With HSEsol, we obtain for monoclinic Al₂Pd₆Pt₃Ni₅ (C2, No. 5) (remark: doubtful) an electronic DOS in a window of about ±0.4 eV centered on the Fermi energy of 0.310 states/eV per atom. With DFT-PBEsol, we obtain for a neutral Pt interstitial in Pt3In4 (R-3m) (28-atom cell) an electronic DOS in a window of about ±0.4 eV centered on the Fermi energy of 0.414 states/eV per atom.